DFT results

orthorhombic AuCdCsS2 in Cmme was studied in HSE06, where its calculated smallest direct gap equals 3.42 eV and its calculated Eg^SOC equals 3.05 eV. Measurements on AuCdCsS2 (orthorhombic) find a band gap of 3.06 eV.